HSE06 (relaxed in HSE06) predicts that oxygen vacancy (V_O) in amorphous InGaZnO4 quenched at 3 K/ps (structure 5, 168 atoms per cell, EF = EC, μ = ½E(O2)) (remark: a learned potential made the glass; not checked against measurements) has a formation energy of the energetically most favourable site, charge +2 of 2.23 eV and a formation energy of the energetically most favourable site, charge 0 of 2.58 eV. r2SCAN + T-matrix and Boltzmann transport predicts that interstitial Ti in diamond cubic Si (Fd-3m) (charge +1, 3 unpaired electrons, no free-carrier scattering, 1e20 defects/cm³) (remark: this method missed its lab check on dopants that give free carriers; leaves out scattering by the defect's spin or reorientation) has a reduction in lattice thermal conductivity at room temperature of 41 % and an additional thermal resistivity at room temperature of 4.1 m K/kW. rev-vdW-DF2 predicts that Cl3OW (P4_2/mnm, #136) (remark: has imaginary modes) has a V/N of 22.2 Å^3/atom. r2SCAN+rVV10 predicts that the etch step *MoCl3 + *Cl → MoCl4(g) (the Mo is an adatom, and takes Cl from the terrace) on Mo(110) with its terrace covered by 0.9 Cl per nm² (cell area 1.12 nm²) (remark: the initial surface has a lower form; the open-shell product is less sure) has a zero-point contribution to ΔE_rxn to the separated products of -0.02 eV. PBEsol on rescaled r2SCAN geometries predicts that an extra N atom in amorphous W2N (in one cell, at the most stable site, with nearby atoms W 2.02, W 2.08, W 2.09, W 2.09 Å away, without zero-point energy) (remark: not checked against measurements; the glass itself settled at a site, which makes this unsure; a learned potential made the glass) has a solution energy Es per dissolved atom at the energetically preferred site, from N2 gas of -1.61 eV. scalar-relativistic MP2 predicts that an isolated neutral Na–W atom pair (lowest-energy electronic solution found, vs. two non-interacting atoms) (remark: not checked against measurements; lacks spin-orbit coupling, which matters here) has a pair potential V(r) at r = 0.9 Å of 142.6 eV, a pair potential V(r) at r = 1 Å of 94.39 eV, a pair potential V(r) at r = 1.1 Å of 62.83 eV, a pair potential V(r) at r = 1.2 Å of 41.67 eV, a pair potential V(r) at r = 1.3 Å of 27.90 eV and a pair potential V(r) at r = 1.4 Å of 19.02 eV. r2SCAN-D4//ωB97X-D3(BJ) predicts that the gas-phase DI process e⁻ + NbO(OH)2 → 2e⁻ + NbO(OH)⁺ + OH (remark: not checked against measurements) has a 0 K thermochemical threshold energy of 12.59 eV. HSE06 hybrid DFT predicts that an O vacancy near the interface of amorphous SiO2 on amorphous InGaZnO4 (1.2 Å into the amorphous InGaZnO4 from interface 2) (remark: one site in one model; shallow levels aren't counted; includes a wider rearrangement of the stack; a lower structure may be missing) has a stable charge state at the a-InGaZnO4 VBM of 2 e and a most stable charge state when EF lies at the CBM of a-InGaZnO4 of 0.00 e. rev-vdW-DF2 gives the band of the C-H stretch of CH3 bonded to N (the highest in wavenumber of 3 such; one mode per cell) at the reacting site after the step SiMe3(NMe2) → SiMe3* + NMe2* on bare α-Al2O3(0001) (1.4 nm² cell) (remark: not checked against measurements; the product may have lower forms) an infrared intensity per cell for polarization perpendicular to the surface of 5.9 km/mol. r2SCAN meta-GGA gives Se-doped InP (F-43m, 6.25% of P sites substituted, 1.2×10²¹ cm⁻³) (ordered neutral dopants, undoped-host lattice (r2SCAN+rVV10), site sym. -43m) (remark: not checked against measurements) a mean bond distance between the selenium atom and its first neighbours of 2.705 Å, a distance of Se from the ideal lattice position of 0.00 Å and a mean radius R1 of the replaced atom's first coordination shell in the dopant-free host of 2.549 Å. HSE06 hybrid DFT gives Si-site Mg (Mg(Si)) in 3C-CSi a (+/0) charge transition level above the VBM of 0.40 eV, a (+/0) charge transition level below the CBM of 1.82 eV, a (0/−) charge transition level above the VBM of 0.90 eV, a (0/−) charge transition level below the CBM of 1.33 eV, a (−/2−) charge transition level above the VBM of 1.24 eV and a (−/2−) charge transition level below the CBM of 0.99 eV. ωB97X-D3(BJ) predicts that gaseous Hf(MeCp)(NMe2)3⁺ (doublet, cation of: tris(dimethylamido)(methylcyclopentadienyl)hafnium) has a Hirshfeld charge on Hf of 0.63 e, a total Hirshfeld charge of the CH₃C₅H₄ fragment of 0.13 e, a minimum Hirshfeld fragment charge q(NMe₂) of one dimethylamido ligand of -0.08 e, a highest Hirshfeld charge on an NMe2 ligand of 0.37 e, a Hirshfeld Nα − Nβ for the Hf atom of -0.01 and a Hirshfeld spin population (Nα − Nβ) of the CpMe moiety of 0.06.